DFT results

InGaZnO4 (amorphous, quench rate = 270 K/ps), O atom (bonded to 1 In, 1 Ga and 2 Zn; 3.96 Å from the defect) at interstitial H (charge +1; as a hydroxyl; nearest metals Ga at 2.3 Å, Ga at 2.7 Å, Zn at 2.7 Å, In at 2.8 Å and Zn at 3.0 Å) by HSE06 on r²SCAN geometries (remark: such values missed their lab check; a learned potential made the glass) → electric quadrupole coupling constant C_Q of the O-17 nucleus -3.23 MHz
amorphous In-Zn oxide (In:Zn = 1:1), O atom (bonded to 2 In and 2 Zn; 3.98 Å from the defect) at interstitial H (charge -1; as H on metal; nearest metals In at 1.8 Å, In at 2.0 Å, In at 2.9 Å, In at 2.9 Å and In at 3.0 Å) by r²SCAN (remark: such values missed their lab check; a learned potential made the glass; usually not the lowest form at this charge) → electric quadrupole coupling constant C_Q of the O-17 nucleus 2.09 MHz, quadrupolar asymmetry parameter η_Q 0.71
amorphous In-Ga-Zn oxide (In:Ga:Zn = 1:3:2), O atom (bonded to 2 Ga and 1 Zn; 3.00 Å from the defect) at an O vacancy holding one H (charge +1; as H on metal; the missing O was bonded to 3 Ga; nearest metals Ga at 1.7 Å, Ga at 1.9 Å, Ga at 2.0 Å, Zn at 3.5 Å and Zn at 3.5 Å) by r²SCAN (remark: such values missed their lab check; a learned potential made the glass) → electric quadrupole coupling constant C_Q of the O-17 nucleus 5.64 MHz, quadrupolar asymmetry parameter η_Q 0.64
amorphous In-Ga-Zn oxide (In:Ga:Zn = 2:1:1), O atom (bonded to 2 In, 1 Ga and 1 Zn; 3.38 Å from the defect) at interstitial H (charge -1; as a hydroxyl; nearest metals Ga at 2.3 Å, Zn at 2.5 Å, In at 2.7 Å, In at 2.8 Å and Zn at 2.8 Å) by LAK on r²SCAN geometries (remark: such values missed their lab check; a learned potential made the glass; it may ionize in a larger cell; metals trap two of the electrons, and in HSE06 such forms are almost never as stable as charge +1; includes a lasting rearrangement of the glass) → electric quadrupole coupling constant C_Q of the O-17 nucleus -3.30 MHz
a-InZnO (In:Zn = 5:1), O atom (bonded to 3 In; 3.91 Å from the defect) at interstitial H (charge -1; as a hydroxyl; nearest metals Zn at 2.4 Å, Zn at 2.5 Å, In at 2.7 Å, In at 2.7 Å and In at 3.5 Å) by LAK on r²SCAN geometries (remark: such values missed their lab check; a learned potential made the glass; it may ionize in a larger cell; metals trap two of the electrons, and in HSE06 such forms are almost never as stable as charge +1; includes a lasting rearrangement of the glass) → electric quadrupole coupling constant C_Q of the O-17 nucleus 5.37 MHz
amorphous In-Ga-Zn-O (In:Ga:Zn = 5:1:3), O atom (bonded to 2 In and 2 Zn at 1.92 to 2.21 Å), quenched, defect-free, sample ID 1 by r²SCAN (remark: such values missed their lab check; a learned potential made the glass) → electric quadrupole coupling constant C_Q of the O-17 nucleus 1.15 MHz, quadrupolar asymmetry parameter η_Q 0.76
amorphous In-Ga-Zn-O (In:Ga:Zn = 1:1:2), O atom (bonded to 2 In and 1 Ga; 3.30 Å from the defect) at interstitial H (charge -1; as a hydroxyl; nearest metals Ga at 2.5 Å, Zn at 2.8 Å, In at 2.9 Å, Ga at 3.0 Å and Zn at 3.3 Å) by LAK on r²SCAN geometries (remark: such values missed their lab check; a learned potential made the glass; metals trap two of the electrons, and in HSE06 such forms are almost never as stable as charge +1; includes a lasting rearrangement of the glass) → electric quadrupole coupling constant C_Q of the O-17 nucleus 5.07 MHz
amorphous Ga-Zn oxide (Ga:Zn = 5:1), O atom (bonded to 3 Ga at 1.88 to 1.92 Å), defect-free, quenched sample 1 by r²SCAN (remark: such values missed their lab check; a learned potential made the glass) → electric quadrupole coupling constant C_Q of the O-17 nucleus 5.57 MHz, quadrupolar asymmetry parameter η_Q 0.81
non-crystalline In2O3, O atom (bonded to 3 In; to 4 In without the defect; 1.78 Å from the defect) at an O vacancy (charge +2; the missing O was bonded to 4 In; nearest metals In at 2.1 Å, In at 2.2 Å, In at 2.9 Å, In at 3.0 Å and In at 3.9 Å) by LAK on r²SCAN geometries (remark: such values missed their lab check; a learned potential made the glass) → electric quadrupole coupling constant C_Q of the O-17 nucleus 5.34 MHz
amorphous In-Ga-Zn-O (In:Ga:Zn = 2:1:2), O atom (bonded to 3 In; 1.64 Å from the defect) at interstitial H (charge +1; as a hydroxyl; nearest metals In at 2.6 Å, Zn at 2.7 Å, In at 2.7 Å, In at 2.7 Å and In at 2.8 Å) by LAK on r²SCAN geometries (remark: such values missed their lab check; a learned potential made the glass; the sign means little, as η is near 1) → electric quadrupole coupling constant C_Q of the O-17 nucleus 4.05 MHz